Simulation summary

WC-type vanadium nitride by r2SCAN -> bulk modulus 358 GPa [measured: VN (B1, Fm-3m): bulk modulus 268 GPa (film on MgO substrate, may not reflect bulk value)]